Simulation summary

- ordered Zr0.5Ti0.5Si0.5Ge0.5 (No. 25): SevenNet-0 (machine-learned potential) mean atomic volume 17 A^3/atom
- MoCo2 (Fd-3m), +2.4% biaxial strain in the (001) plane: EAM (force field) mean atomic volume 13 A^3/atom